[rev-vdW-DF2] gaseous CuC3F5O2 in the saturated vapor over solid Cu4(C3F5O2)4 (C3F5O2 has SMILES O=C([O-])C(F)(F)C(F)(F)F), molecular crystal, space group P-1, 2 formula units per primitive cell, an ordered model of a disordered crystal (remark: this method missed its lab check on differences between like compounds; melting and decomposition are ignored; this method overstates metal-organics' vapor pressures, on average over tenfold; the crystal's bond lengths may be wrong, to judge by measurements; a very soft mode may overstate the entropy and pressure; this functional's sublimation energies depend on the pseudopotentials): mole fraction x at the 1 Torr vapor-pressure temperature = 2.4e-17
[hybrid DFT (HSE06)] substitutional C on the Si site with added F near the SiO2/4H-SiC{0001} interface, 3.2 Å into the 4H-SiC from interface 1, the Si face, (0001), of 4H-SiC against SiO2 (remark: one site in one model; its depth differs with its charge): spin-only total magnetic moment of the supercell, charge state +1 = 0.00 μB
[DFT (r2SCAN)] non-crystalline Ga-Zn oxide of metal composition Ga:Zn = 5:1, Ga atom (bonded to 4 O; 3.61 Å from the defect) at interstitial H (charge +1; as a hydroxyl; nearest metals Ga at 2.4 Å, Zn at 2.6 Å, Ga at 2.6 Å, Zn at 3.1 Å and Ga at 3.1 Å) (remark: not checked against measurements; a learned potential made the glass; includes a lasting rearrangement of the glass; without the cell's charged background, about 0.2 eV higher per unit of positive charge; with the core hole its sign may differ): Ga 1s BE shift (initial state only) vs. mean Ga BE of the defect-free film = 0.00 eV, initial-state gallium 1s core-electron binding energy minus that of the same atom without the defect = 0.02 eV
[DFT (r2SCAN)] additional O atom in a-W4N, mean over cells (remark: not checked against measurements; a site's energy may be too low, if the glass itself settled; a most stable site has a host atom moved to another place, and a lower one may have been missed; the glass itself settled at a site, which makes this unsure; a cell of the glass isn't fully settled; the settled glass's own saddles weren't calculated, which makes the barrier unsure; the search's rougher settings may have chosen the wrong site or path; a learned potential made the glass): ΔZPE of the diffusion activation energy = -0.02 eV
[rev-vdW-DF2] AlH(CH3)I* dissociating to AlHI* + CH3* on Al/Cu-terminated η2 CuAl(001) in the b < c < a axis convention: Al–C distance in the transition state, breaking bond = 3.33 Å, rigid-slab imaginary frequency at the first-order saddle point, given as a positive number = 32 1/cm, Bader charge on the adsorbate in the transition state (net) = -1.36 e, zero-point energy correction to the forward activation energy = -0.01 eV
[rev-vdW-DF2] Ir(CH2CHCH2)(CO)(ads) on Ir(100): shortest Ir(adsorbate)–Ir(surface) bond length = 2.62 Å, minimum adsorbate–surface C–Ir distance = 2.13 Å, longest Ir–C bond in the adsorbed species = 2.46 Å, adsorbate Ir–H bond length = 1.92 Å, adsorbate C–H bond length = 1.18 Å, longest C–C bond in the adsorbed species = 1.50 Å
[HSE06 (relaxed in HSE06)] molecular O2 at an interstitial site in a-In-Zn-O (In:Zn atomic ratio 1:1), at a site beside a void where it rests at charge 0 as a triplet O2 molecule, with O bonded to Zn at 2.30 Å, In at 2.46 Å, and O bonded to Zn at 2.47 Å, Fermi level at the conduction band minimum, against O2 gas (remark: a learned potential made the glass; not checked against measurements, and a related check on crystals missed; without dispersion; one site in one model): E_f (q = -1) = 1.29 eV
[r2SCAN molecular dynamics] rearranged form of amorphous Si3N4 with NH2 and NH, one impact of a neutral 25 eV H atom, incident along the normal, on a line that passes 1.12 Å from N 4.2 Å below the top and 0.41 Å from Si 5.2 Å below the top, slab at 0 K (remark: not checked against measurements; the slab is thin for this impact; one trajectory, not a mean; a learned potential made the glass): number of ruptured substrate bonds in the final configuration = 0.00
[RPBE] In dangling-bond defect (two In–As back bonds, one In–O) in the interfacial region of HfO2 on In-terminated InAs(001), 0.3 Å into the InAs from interface 1, the upper cation-terminated (001) face of InAs against HfO2, total charge 0, reaction: In• + HCl → In-Cl + H (remark: one path at one site in one model; the released atom ends up bonded, not free; the start is hardly a minimum; not checked against measurements): E_TS − E_IS = 0.04 eV
[HSE06 ΔSCF on r2SCAN geometries] amorphous In-Ga oxide (In:Ga = 2:1), O atom (of a hydroxyl; neighbours In at 2.21 Å (which has 6 O), In at 2.27 Å (5 O), In at 2.33 Å (5 O); H at 0.973 Å; 0.97 Å from the defect) at interstitial H (charge -1; as a hydroxyl; nearest metals In at 2.6 Å, In at 2.6 Å, In at 2.8 Å, In at 2.9 Å and In at 3.3 Å) (remark: a learned potential made the glass; metals trap two of the electrons, and in HSE06 such forms are almost never as stable as charge +1; without the cell's charged background, about 0.2 eV higher per unit of positive charge): ΔE_B(O 1s) with respect to the pristine-film O average = 1.48 eV
[PBEsol ΔSCF on r2SCAN+rVV10 geometries] bare Pt(111), Hf atom (in C6H18HfN3; bonded to 3 N, and to 3 Pt of the surface) of the adsorbed product of the step Hf(NMe2)4 → Hf(NMe2)3* + NMe2*, coverage 0.94 per nm² (remark: not checked against measurements; the program warned about the relaxation's electronic state; the product may have lower forms; less sure for a transition metal in a compound): ΔBE(Hf 4f7/2) + Φ(adsorbate-free surface), relative to Hf coordinated to 4 N in gaseous Hf(NMe2)4 = 0.70 eV
[harmonic transition-state theory on r2SCAN+rVV10//rev-vdW-DF2] reaction MoO2Br2* + Si* → MoO2Br* + SiBr* on Si-terminated Mo3Si(110) precovered with 11.8 O per nm², 1.35 nm² cell (remark: the same calculation in rev-vdW-DF2 missed its lab check on clean surfaces' barriers; the surface itself rearranges; the layer rearranges into a higher form than its reference, and a lower one may exist; the layer has a lower arrangement that the search missed; the barrier may be too low, as DFT didn't follow the whole path; DFT didn't follow the whole path): log₁₀(k_1/s⁻¹), forward step, per site with θ = 1 for each adsorbed reactant, T = 200 °C = -11.5, log₁₀(k_1/s⁻¹), forward step, per site with θ = 1 for each adsorbed reactant, T = 300 °C = -7.2, log₁₀(k_1/s⁻¹), forward step, per site with θ = 1 for each adsorbed reactant, T = 400 °C = -4.1